First-principles data

According to r2SCAN, a (100) thin film of Al2Cu4Ag (slab thickness of about 8 Å, indexed in the ordered cell, Ag atoms nearest the surface replaced with Ni) has a near-Fermi-level density of states (DOS, window half-width ≈ 0.2 eV) of 0.334 states/eV per atom.